First-principles data

Crystal	Method	Remark	Standard deviation of the minimum single-jump activation energy across sites (H hopping among metals, charge 0) [eV]
V_O filled by two H in low-density amorphous InGaZnO4 (mass density 4.75 g/cm³)	HISS	a learned potential made the glass; not checked against measurements	0.37